Crystal	Theory	Remark	Thermochemical threshold at 0 K [eV]
reaction ZnHI(g) + e⁻ → ZnH⁺(g) + I⁻(g) + e⁻	PBE0-D3(BJ)//ωB97X-D3(BJ)	not checked against measurements	8.36